DFT results

As2B4PSb (Pmm2, no. 25) by PBE => K0 127 GPa
MoPtSe4 (P-3m1, no. 164) by rev-vdW-DF2 => cell volume per atom 21.1 Å³ per atom